Calculated properties

At the SevenNet-0 (machine-learned potential) level, CaGaBSnO6 in #146 shows a volume of 12.5 Å³/atom.
At the HSE06+D3 level, Hf2PtS3Se3 in Cm shows a volume of 22.5 Å³/atom.
According to DFT (r2SCAN), AgPd2Y4 in #166 has a volume of 24.6 Å³/atom.
At the PET-MAD-S 1.6 (machine-learned potential) level, Al12Rh3Ir in #44 shows a volume of 15.3 Å³/atom.